Fe₅GaP in P4/mmm, no. 123, substitutional Mn impurity at the Fe site (12-fold site), site fraction 1/20; DFT-PBEsol; energy of substitution: 0.13 eV
Mg₄Ir₂GeSi in P6̄m2, no. 187, substitutional Bi impurity at the Ge site, site fraction 1/4; PET-MAD-S 1.6 (machine-learned potential); energy of substitution: 1.59 eV
Ga₆AsSb₅ in C2, no. 5, substitutional Zn impurity at the Ga site (next to 4 Sb), site fraction 1/24; PET-MAD-S 1.6 (machine-learned potential); energy of substitution: 0.17 eV
rock-salt magnesium selenide, substitutional Lu impurity at the Mg site, site fraction 1/27; DFT-r2SCAN (remark: doubtful); energy of substitution: -0.23 eV
Ni₄CuIn in F4̄3m, no. 216, substitutional Ag impurity at the Ni site, site fraction 1/16; DFT (LDA) (remark: not the ground state; doubtful: it includes the strain energy of another functional's geometry); energy of substitution: 1.08 eV
Ru2RhCo3Al6 in P1, Mn substituting for Co (site 1 of 3), 1 in 9; DFT-r2SCAN (remark: doubtful: the cells may be in different spin or electronic states, so their differences needn't come from the stated change); energy of substitution: 0.10 eV
La6BiSb3Te2 in P-1, K substituting for La (next to 1 Bi, 3 Sb and 2 Te), 1 in 18; GAM (remark: doubtful: it includes the strain energy of another functional's geometry); energy of substitution: 0.96 eV
stannite Cu₂ZnGeTe₄, substitutional P impurity at the Ge site, site fraction 1/4; SOGGA (remark: doubtful); energy of substitution: 1.07 eV
BaNi₂Al₉ in P6/mmm, no. 191, substitutional Cu impurity at the Ni site, site fraction 1/4; DFT-PBEsol; energy of substitution: 1.55 eV
MgCd5ZnTe7 in R3m, Se substituting for Te (site 5 of 7), 1 in 21; DFT-HSE06 (remark: doubtful: it includes the strain energy of another functional's geometry); energy of substitution: -0.40 eV
Y3Sc2GaN6 in Cm, C substituting for N (next to 2 Ga, 3 Sc and 1 Y), 1 in 18; DFT-r2SCAN; energy of substitution: 3.17 eV
Ag₃Cu₃P₂S₈ in P1, no. 1, substitutional Hg impurity at the Cu site (site 2 of 3), site fraction 1/6; SCAN+rVV10 (remark: doubtful: it includes the strain energy of another functional's geometry); energy of substitution: 1.81 eV
RuSn₂ in I4/mcm, no. 140, substitutional Cd impurity at the Ru site, site fraction 1/8; PET-OMat-S (machine-learned potential); energy of substitution: 0.55 eV
V3Al in P4/mmm, Ti substituting for V (9-fold site), 1 in 24; MACE-MPA-0 (machine-learned potential); energy of substitution: -0.05 eV
TaMoN in P4/nmm, no. 129, substitutional Fe impurity at the Mo site, site fraction 1/8; DFT-HSE06 (remark: doubtful); energy of substitution: 0.97 eV
BaMgBiF in P4/nmm, Cl substituting for F, 1 in 8; DFT-r2SCAN; energy of substitution: 2.48 eV